Calculated properties

At the HSE level, a neutral vacancy on the Ti sublattice (next to 12 Al) in Al8CoTi3 [No. 10] (pure-element reservoirs, 24-atom supercell) (remark: doubtful: it includes the strain energy of another functional's geometry) shows a defect formation enthalpy ΔH_f of 2.46 eV.